Crystal	Theory	Remark	Result
elementary step TaI5* + AlI2* → TaI4* + AlI3* on Al-terminated Al3Ta(110)	rev-vdW-DF2	-	r(Ta···I) of the scissile bond in the transition structure 3.32 Å; I-Al bond length in the transition state (forming bond) 3.16 Å; ν‡ (magnitude of the imaginary frequency, fixed slab) 39 cm⁻¹; Bader charge on the adsorbate in the transition state (net) -2.41 e; ΔZPE‡ (forward) -0.01 eV
elementary reaction TaNI3* + H* → TaNI2* + HI* on ε-TaN(10-11) with N termination	rev-vdW-DF2	the barrier may be too low, as DFT didn't follow the whole path; the saddle is mainly another motion than the bond's breaking	r(Ta···I) of the scissile bond in the transition structure 4.58 Å; I-H bond length in the transition state (forming bond) 1.66 Å; ν‡ (magnitude of the imaginary frequency, fixed slab) 261 cm⁻¹; Bader charge on the adsorbate in the transition state (net) -0.70 e; ΔZPE‡ (forward) -0.06 eV